DFT results

- (11-20) SrTa2O6 surface (space group No. 162), film 5.3 angstroms in thickness: r²SCAN+D3(BJ)-ATM γ_surf 1.0 J m⁻²
- BaAgBi (space group P-6m2), (11-20) surface, 9.7 Å film: GGA-PBEsol γ_surf 0.7 J m⁻²
- (110) Pb4SnS5 surface (space group No. 87), film 13.1 angstroms in thickness: HISS (remark: doubtful: it includes the strain energy of another functional's geometry) γ_surf 0.2 J m⁻²
- (0001) V4Mo surface (space group No. 166), film 4.3 angstroms in thickness: LDA (remark: doubtful: it includes the strain energy of another functional's geometry) γ_surf 3.1 J m⁻²
- (110) NaO surface (space group No. 64), film 4.3 angstroms in thickness: N12-SX (remark: doubtful: it includes the strain energy of another functional's geometry) γ_surf 0.6 J m⁻²
- (10-10) Y3Rh2PdIn3 surface (space group No. 189), film 19.4 angstroms in thickness: rev-vdW-DF2 (remark: doubtful: it includes the strain energy of another functional's geometry) γ_surf 1.4 J m⁻²
- LaRu2B2 (space group Fddd), (010) surface, 6.8 Å film: GGA-PBEsol γ_surf 2.2 J m⁻²
- (100) CaRhGa3 surface (space group No. 107), film 8.4 angstroms in thickness: r²SCAN+rVV10 γ_surf 1.2 J m⁻²